vdW-DF3-opt2 gives Ti2CCl2 MXene an energy of exfoliation of 18.68 meV/Å².
HSE06 gives CdSiN2 (Pmc21) a magnetic moment of 0.00 μB/atom.
r2SCAN predicts that HfZnAl (011) (#74) has a r²SCAN ΔE_ads(H) of -0.748 eV.
r2SCAN predicts that Zn3Ga (#221) has a calculated density of 7.32 g cm⁻³, an E_compound − E_competing phases of 65 meV per atom, a cohesive energy of 1.74 eV/atom and an electronic density of states at the Fermi level N(EF) of 0.28 per eV per atom.
r2SCAN+rVV10 predicts that K2Sb4S7 (#15) has a magnetic moment of 0.00 μB/atom.
r2SCAN gives Hf5MnRu4 (#123) (remark: the magnetic order is undecided) a magnetic moment of 0.01 μB/atom.
r2SCAN predicts that the (110) surface of Cu3Au2 (I4/mmm) has a surface energy σ of 1.19 J m⁻². In experiments on Cu0.6Au0.4 (alloy), the mean surface energy is 0.93 J/m² (1123 K).
r2SCAN predicts that Nb4AlC3 MAX phase has an elongation of the equilibrium crystal shape of 1.17, a flatness of the equilibrium crystal shape of 1, a percentage area of the main crystallographic form in the equilibrium habit of 45.1 %, a weighted surface energy of the Wulff shape of 2.31 J m⁻², an energy of formation for a particle 5 nanometres in size of -0.409 eV/atom and an ECS sphericity of 0.93.